1. trigonal Zn2HgPbSe4 (P3m1, #156): vdW-DF-cx harmonic mean of the directional hole effective masses 0.693 mₑ
2. tetragonal CS2 (P42/mnm, #136), biaxially strained by +1.5% in the (001) plane: mBEEF (remark: doubtful) harmonic mean of the directional hole effective masses 1.381 mₑ
3. tetragonal Sn2Ca3O7 (I4/mmm, #139): vdW-DF-cx harmonic mean of the directional hole effective masses 1.201 mₑ
4. triclinic C4Br4S3 (P-1, #2), biaxially strained by +0.75% in the (010) plane: HSE06+D3 (remark: doubtful) harmonic mean of the directional hole effective masses 3.283 mₑ
5. cubic Ne (Fm-3m, #225): MS2 (remark: doubtful) harmonic mean of the directional hole effective masses 5.675 mₑ
6. Sr2Ag2Bi2Se3S3 (Pm): r²SCAN (remark: doubtful) harmonic mean of the directional hole effective masses 1.289 mₑ
7. Rb3ClBr2 (P-3m1): TPSS (remark: doubtful) harmonic mean of the directional hole effective masses 2.081 mₑ
8. hexagonal MoWS2Se2 (P-6m2, #187): r2SCAN+rVV10 harmonic mean of the directional hole effective masses 0.788 mₑ